[rVV10] HfTiS2Se2 (P3m1, #156), tellurium replacing sulfur (Te_{S}) (site 2 of 4), 1 in 12: density of states within about 0.4 eV of the Fermi level = 0.313 states/eV per atom
[SCAN+rVV10] HfZrGe2As2 (P4mm, #99), neutral hafnium-on-zirconium antisite defect (Hf_{Zr}), 24-atom cell: density of states within about 0.4 eV of the Fermi level = 0.325 states/eV per atom
[MVS] Fe3Co2Pt7Ni2 (P4/mmm, #123), aluminum replacing platinum (Al_{Pt}) (next to 8 Co and 4 Pt), 14.3% Al: density of states within about 0.4 eV of the Fermi level = 0.832 states/eV per atom, spin polarisation near the Fermi level = -64.13 %, net spin moment of the cell = 16.52 μB, largest spin moment on one atom = 3.224 μB
[LDA] Mg5Ag2Zn (Pbam, #55), neutral magnesium vacancy (V_{Mg}) (next to 4 Ag, 8 Mg and 2 Zn), 32-atom cell: density of states within about 0.4 eV of the Fermi level = 0.293 states/eV per atom
[HSE] TaWRu6 (P4/mmm), neutral Ta-on-W antisite, 32-atom cell: density of states within about 0.4 eV of the Fermi level = 0.827 states/eV per atom
[MS-B86bl] Fe7Ir (I4/mmm, #139), neutral iron-on-iridium antisite defect (Fe_{Ir}), 32-atom cell: density of states within about 0.4 eV of the Fermi level = 0.805 states/eV per atom, spin polarisation near the Fermi level = 21.45 %, net spin moment of the cell = 72.02 μB, largest spin moment on one atom = 2.576 μB
[HSE] Ca5Ge3H (I4/mcm, #140), neutral hydrogen vacancy (V_{H}), 36-atom cell: density of states within about 0.4 eV of the Fermi level = 0.411 states/eV per atom
[r²SCAN] TiTaCo3Cu (R3m): density of states within about 0.4 eV of the Fermi level = 1.236 states/eV per atom
[GGA-PBEsol] Ba2IrCu (R3m, #160), neutral copper-on-iridium antisite defect (Cu_{Ir}), 28-atom cell: density of states within about 0.4 eV of the Fermi level = 0.705 states/eV per atom
[HSE] Nb4VC2N3 (Amm2), neutral N vacancy (site 3 of 3), 50-atom cell: density of states within about 0.4 eV of the Fermi level = 0.385 states/eV per atom
[TPSS] AuGa (Pnma), Si substituting for Ga, 25% Si: density of states within about 0.4 eV of the Fermi level = 0.290 states/eV per atom
[r²SCAN] Mn3N2 (I4/mmm), S substituting for N, 1 in 10 (remark: not the ground state): density of states within about 0.4 eV of the Fermi level = 0.573 states/eV per atom, spin polarisation near the Fermi level = -11.30 %, net spin moment of the cell = 40.47 μB, largest spin moment on one atom = 3.269 μB
[r²SCAN] InSbTe2, selenium replacing tellurium (Se_{Te}) (5-fold site) in a sheet, 1 in 16: density of states within about 0.4 eV of the Fermi level = 0.282 states/eV per atom
[HSE] HfTi6Sn4 (R-3m): density of states within about 0.4 eV of the Fermi level = 0.706 states/eV per atom
[HISS] PtPd3Al3Ge (R3, #146), neutral platinum vacancy (V_{Pt}), 32-atom cell: density of states within about 0.4 eV of the Fermi level = 0.149 states/eV per atom
[HSE] Pt2Ge (P31m, #157), zinc replacing germanium (Zn_{Ge}) (site 1 of 2), 1 in 18: density of states within about 0.4 eV of the Fermi level = 0.209 states/eV per atom
[r2SCAN+SOC] Au4CuInSn6 (R3, #146), neutral gold vacancy (V_{Au}) (site 4 of 4), 24-atom cell: density of states within about 0.4 eV of the Fermi level = 0.389 states/eV per atom
[rev-vdW-DF2] Nb2W2S5Se3 (Pm): density of states within about 0.4 eV of the Fermi level = 0.523 states/eV per atom
[HSE12] La2Ni2Sn (P4/mbm, #127): density of states within about 0.4 eV of the Fermi level = 0.408 states/eV per atom
[r2SCAN+SOC] TaTi2Si3 (P2/m, #10): density of states within about 0.4 eV of the Fermi level = 0.529 states/eV per atom
[rVV10] V2Pt3Se5Te5 (P1), neutral Te interstitial, 30-atom cell: density of states within about 0.4 eV of the Fermi level = 0.474 states/eV per atom, spin polarisation near the Fermi level = 24.58 %, net spin moment of the cell = 4.183 μB, largest spin moment on one atom = 1.102 μB
[GGA-PBEsol] Ta2NbMoCo8 (P3m1): density of states within about 0.4 eV of the Fermi level = 1.489 states/eV per atom, spin polarisation near the Fermi level = -2.98 %, largest spin moment on one atom = 0.307 μB
[LDA+SOC] RhPt4Pd7 (P-3m1, #164), zinc replacing palladium (Zn_{Pd}) (site 4 of 4), 14.3% Zn: density of states within about 0.4 eV of the Fermi level = 1.352 states/eV per atom
[r²SCAN] Ta5VCN5 (P3m1, #156): density of states within about 0.4 eV of the Fermi level = 0.284 states/eV per atom